{"compound": "tetragonal MnPd", "space_group": "P4/mmm", "method": "LDA", "near-Fermi-level density of states (DOS, window half-width ≈ 0.4 eV) [states/eV per atom]": 0.770, "largest atomic spin magnetic moment [Bohr magnetons]": 3.213, "magnetocrystalline anisotropy energy (positive for an easy axis) [meV/atom]": -0.193, "magneto-crystalline anisotropy energy (MAE) per volume (positive values favour an easy axis) [MJ/m³]": -2.330, "orbital moment of the most magnetic element [Bohr magnetons]": 0.026, "experiment": "MnPd (CuAuI type, P4/mmm): ordered moment = 4.4 μB (for Mn, 298 K, neutron diffraction)"}
{"compound": "monoclinic ZnGeO3", "space_group": "P2_1/m", "method": "rev-vdW-DF2", "computed minimum direct energy gap [eV]": 1.486}
{"compound": "monoclinic YAgTe2", "space_group": "C2/m", "method": "r²SCAN", "formation energy [eV atom⁻¹]": -1.1}
{"compound": "In4SiO8", "space_group": "C2/m", "system": "at 8 GPa", "method": "mBJ", "me* [m₀]": 0.33}
{"compound": "triclinic C8H10N2O6", "space_group": "P1", "system": "at 3 GPa", "method": "G0W0+BSE", "binding energy of the lowest Q = 0 exciton [eV]": 1.598, "EX (lowest bright state) [eV]": 4.506, "refractive index at 589 nm including excitonic effects": 1.687}
{"compound": "cubic BaCaSnBiO6", "space_group": "F-43m", "method": "r²SCAN", "calculated density [g/cm^3]": 6.660, "⟨dNN⟩ [Å]": 2.245, "cell length a [Å]": 8.432, "mean distance d_avg of the 12 nearest atoms from the Ca site [Å]": 2.982}
{"compound": "tetragonal CeNi2P2", "space_group": "I4/mmm", "system": "+1.6% biaxial strain in the (100) plane", "method": "LAK", "computed VBM–CBM gap [eV]": 0.0}
{"compound": "monoclinic Mo3ReSe4Te4", "space_group": "Pm", "method": "rev-vdW-DF2", "near-Fermi-level density of states (DOS, window half-width ≈ 0.4 eV) [states/eV per atom]": 0.268}
{"compound": "rhombohedral CdAlSbSe", "space_group": "R3m", "method": "PBEsol+U", "atomic volume [Å^3/atom]": 28}
{"compound": "orthorhombic ordered Hf0.5Ti0.5N", "space_group": "Pmmn", "method": "r²SCAN", "near-Fermi-level density of states (DOS, window half-width ≈ 0.2 eV) [states/eV per atom]": 0.350}
{"compound": "tetragonal Ti4CoAu", "space_group": "P4/mmm", "method": "PBEsol", "total magnetic moment per atom [μB per atom]": 0.1}
{"compound": "monoclinic MgV2O2F8", "space_group": "C2/m", "system": "+1% biaxial strain in the (001) plane", "method": "r2SCAN+D3(BJ)", "atomic volume [Å^3/atom]": 14}
{"compound": "rhombohedral MgLa2Te4", "space_group": "R-3m", "method": "PET-MAD-S 1.6+D3(BJ) (machine-learned potential)", "atomic volume [Å^3/atom]": 35}
{"compound": "orthorhombic Al6P4SbAs", "space_group": "C222", "method": "vdW-DF-C09", "atomic volume [Å^3/atom]": 23}
{"compound": "monoclinic ordered CrBr3.5Cl0.5", "space_group": "Cm", "method": "r2SCAN+rVV10", "total magnetic moment per atom [μB per atom]": 0.4}
{"compound": "trigonal ordered Be2ZnSe2.5Te0.5", "space_group": "P3m1", "method": "PET-OMat-S (machine-learned potential)", "Voigt–Reuss–Hill shear modulus [GPa]": 37.59, "Young's modulus (Voigt–Reuss–Hill average) [GPa]": 93.78, "second-order elastic constant C11 [GPa]": 110.8, "second-order elastic constant C12 [GPa]": 37.18, "second-order elastic constant C13 [GPa]": 29.28, "second-order elastic constant C33 [GPa]": 145.6}
{"compound": "ScCuAl4Ge2", "space_group": "R-3m", "method": "PET-OMat-S (machine-learned potential)", "second-order elastic constant C44 [GPa]": 45.42, "Poisson's ratio (Hill)": 0.264, "longitudinal sound speed in the polycrystalline material [km/s]": 5.883, "speed of sound (shear waves, polycrystal) [km/s]": 3.331, "Debye temperature from elastic constants [K]": 419.3}
{"compound": "monoclinic C7H3F2N", "space_group": "P2_1/m", "method": "TASK", "computed minimum direct energy gap [eV]": 4.216}
{"compound": "trigonal MoSn2S2Se4", "space_group": "P3m1", "system": "at 4.5 GPa", "method": "r2SCAN+rVV10", "cell length a [Å]": 3.584, "c lattice constant [Å]": 17.12, "calculated density [g/cm^3]": 6.220, "⟨dNN⟩ [Å]": 2.574, "minimum first-shell coordination distance d_min of Sn [Å]": 2.546, "first-shell Sn bond distance (max.) [Å]": 2.637}
{"compound": "Ca2Se3", "space_group": "P-1", "method": "PET-OMAD-S (machine-learned potential)", "atomic volume [Å^3/atom]": 26}
{"compound": "tetragonal Sr4Sb2S", "space_group": "I4/mmm", "method": "PBEsol", "atomic volume [Å^3/atom]": 36}
{"compound": "orthorhombic CuAg3V4O12", "space_group": "Immm", "system": "-1.5% biaxial strain in the (001) plane", "method": "PBEsol", "remark": "doubtful: the average over energy may be far from the value at the Fermi level itself, and can even change the other way", "near-Fermi-level density of states (DOS, window half-width ≈ 0.4 eV) [states/eV per atom]": 0.357}
{"compound": "monoclinic ordered InGaS2.5Se0.5", "space_group": "C2", "method": "B1WC", "computed VBM–CBM gap [eV]": 0.9}
{"compound": "V2MoFe", "space_group": "Fm-3m", "method": "PBEsol", "atomic volume [Å^3/atom]": 13}